PET-MAD run on D022 ZrAl3, temperature: 1200 finished: difference between the largest and the smallest expansion along the cell's axes, from 300 K to 1200 K, in dynamics under a universal potential = 3.7 10⁻⁶/K